* Si14.7La11.9Ta7.5O65.9 glass: hybrid DFT (HSE06) (remark: a learned potential made the glass) calculated Eg including tail states 5.36 eV
* Si29.6Y5.4Al3.5O39.4N22.1 glass: hybrid DFT (HSE06) (remark: a learned potential made the glass) calculated Eg including tail states 4.37 eV
* Si22.5Mg14Y5.9O36.8N20.7 glass: hybrid DFT (HSE06) (remark: a learned potential made the glass) calculated Eg including tail states 4.32 eV
* Si24.1Al7.9Sr4O64 glass: hybrid DFT (HSE06) (remark: a learned potential made the glass) calculated Eg including tail states 5.69 eV